DFT results

| Crystal | Space group | System | Theory | Result |
|---|---|---|---|---|
| Cu2O | Pn-3m | +2.25% uniaxial strain along [111] | r²SCAN | lowest zone-centre optic mode frequency (negative when imaginary) 70.85 cm-1 |
| orthorhombic Mo$_{2}$RhAl | Pmmm | - | PET-OMAD-S (machine-learned potential) | lowest zone-centre optic mode frequency (negative when imaginary) 53.79 cm-1 |
| rhombohedral CdIn$_{2}$SiO$_{6}$ | R3 | (0001) plane strained biaxially by +1.5% | PBEsol | lowest zone-centre optic mode frequency (negative when imaginary) 93.91 cm-1; ε$_{∞}$ (isotropic average) 4.872; polarization-averaged long-wavelength refractive index 2.207; birefringence Δn (n$_{e}$ − n$_{o}$) -0.077 |
| cassiterite (tin(IV) oxide) | - | +3% biaxial strain in (100), no Poisson relaxation | PET-OMAD-S+D3(BJ) (machine-learned potential) | lowest zone-centre optic mode frequency (negative when imaginary) 137.6 cm-1 |
| tetragonal magnesium tin nitride (MgSnN$_{2}$) | I$\bar{4}$2d | - | PBEsol | lowest zone-centre optic mode frequency (negative when imaginary) 161.7 cm-1 |
| TaW4Ru | P-3m1 | - | HSE06 | lowest zone-centre optic mode frequency (negative when imaginary) 115.5 cm-1 |
| monoclinic CH$_{5}$NO$_{2}$ | Pc | pressure: 3 GPa | PET-MAD-S 1.6+D3(BJ) (machine-learned potential) | lowest zone-centre optic mode frequency (negative when imaginary) 52.18 cm-1 |
| tetragonal AgCuPbSiTe$_{4}$ | I$\bar{4}$ | - | PET-OMat-S (machine-learned potential) | lowest zone-centre optic mode frequency (negative when imaginary) 16.01 cm-1 |